Computed values

YCd4BiO4 in P4/mmm was studied in SevenNet-l3i5 (machine-learned potential), where its bulk modulus equals 67 GPa.